DFT-r2SCAN run on hexagonal SmCo₄B in P6/mmm finished: average volume per atom = 12.5 A^3/atom
r2SCAN+U run on CoRuO4 in I41md finished: average volume per atom = 9.6 A^3/atom
DFT-r2SCAN run on hexagonal LuScVFe₃ in P6₃mc finished: average volume per atom = 15.9 A^3/atom
r2SCAN+rVV10 run on orthorhombic Sc(AsF₆)F₂ in Pnma finished: average volume per atom = 14.4 A^3/atom
r2SCAN+U run on triclinic NiSiO₄ in P1 finished: average volume per atom = 12.1 A^3/atom
DFT-r2SCAN run on orthorhombic MgBeTe₂ in Pna2₁ finished: average volume per atom = 27.8 A^3/atom
DFT-r2SCAN run on tetragonal Fe₄Ge₃ in P4̄m2 finished: average volume per atom = 14.5 A^3/atom
DFT-HSE06 run on trigonal Na₂Mg₆(CO₃)₇ in P3̄ finished: average volume per atom = 9.6 A^3/atom
DFT-r2SCAN run on orthorhombic CrGe₃ in Pmma finished: average volume per atom = 20.8 A^3/atom
r2SCAN+rVV10 run on rhombohedral SrGe₆ in R3̄m finished: average volume per atom = 23.8 A^3/atom
DFT-r2SCAN run on Cr2MnGe in Pmmn finished: average volume per atom = 14.4 A^3/atom
DFT-r2SCAN run on orthorhombic WMn₂B₂ in Cmmm finished: average volume per atom = 9.8 A^3/atom